Within r2SCAN+U, CoMnF8 (P-1, No. 2) is found to have a maximum on-site magnetic moment of 2.40 μB and a magnetization of 0.59 T.